Computed values

At the PBEsol level, hexagonal SmAgPb (space group P63mc, #186) (under +0.75% shear between [1-100] and [0001]) (remark: doubtful: the cells may be in different spin or electronic states, so their differences needn't come from the stated change) shows a strain energy of -1.537 meV atom⁻¹.
According to EAM (force field), FePt4Ni4 (space group I4/mmm) (-2.4% uniaxial strain along [100], other dimensions held) has a strain energy of 7.063 meV atom⁻¹ and a σ (uniaxial, tension positive) of -7.897 GPa.
According to MACE-MPA-0 (machine-learned potential), hexagonal Fe5Si (space group P-62m, #189) (ε_biax = +1% in the (0001) plane, all other strains zero) has a strain energy of 2.339 meV atom⁻¹ and a mean in-plane stress (negative in compression) of 3.264 GPa.
According to MACE-MPA-0 (machine-learned potential), α-Ga4GeO8 (+1.5% [010] uniaxial strain) has a strain energy of 2.002 meV atom⁻¹ and a σ (uniaxial, tension positive) of 3.728 GPa.